Computed values

RPBE run on one Zr atom adsorbed on the (0001) face of Ru whose fcc hollows are saturated with H (remark: the same calculation in r2SCAN+rVV10 missed its lab check on barriers; it may sink or react before it hops) finished: Ed (hopping, easiest direction) = 0.523 eV
r²SCAN+rVV10 run on Cr adatom on Ag(100) (remark: this method missed its lab check on barriers) finished: Ed (hopping, easiest direction) = 0.450 eV, exchange diffusion barrier with a surface atom = 0.672 eV
RPBE run on a single Ta adatom on Au(111) under 3% of biaxial compression (remark: not checked against measurements; a lower route may have been missed; a lower site may have been missed; the adatom is metastable, as it's lower once it enters or rearranges the surface; functionals disagree on its spin) finished: Ed (hopping, easiest direction) = 0.738 eV
r²SCAN+rVV10 run on isolated Ga adatom on Cl-covered Si(111) (Cl bound 1:1 to the top-layer Si atoms) (remark: this method missed its lab check on barriers; may depend on the cell and k-mesh) finished: Ed (hopping, easiest direction) = 0.146 eV
RPBE run on individual Al adatom on Rh(111) at +1.5% (tensile) in-plane biaxial strain (remark: not checked against measurements) finished: Ed (hopping, easiest direction) = 0.207 eV
rev-vdW-DF2 run on one Mn adatom on a single-layer h-BN sheet (remark: the same calculation in r2SCAN+rVV10 missed its lab check on barriers; a closer site of lower spin may have been missed) finished: Ed (hopping, easiest direction) = 0.001 eV
HSE06//r²SCAN+rVV10 run on a single Al adatom on monolayer WSe2 under 3% of biaxial tension (remark: the same calculation in r2SCAN+rVV10 missed its lab check on barriers; the program warned about an electronic state; may depend on the cell and k-mesh) finished: Ed (hopping, easiest direction) = 0.332 eV
PBEsol run on Ag adatom on Pt(100) (remark: the same calculation in r2SCAN+rVV10 missed its lab check on barriers) finished: Ed (hopping, easiest direction) = 0.597 eV, exchange diffusion barrier with a surface atom = 1.011 eV